Calculated properties

Task: estimate the evGW0@PBEsol result for HfSn2PtS8 (P3m1).
Answer: absorption edge at α = 10 μm⁻¹ 2.429 eV, 589 nm reflectivity 29.70 %, real refractive index (589 nm) 3.395, extinction coefficient κ (λ = 589 nm) 0.014, real refractive index (193 nm) 2.641 and extinction coefficient κ (λ = 193 nm) 1.780